Calculated properties

Within DFT-PBEsol, the (1 0 0) facet of TaMoSi in Pnma, orthorhombic (thickness t = 13.6 Å) is found to have a surface formation energy of 3.31 J m-2.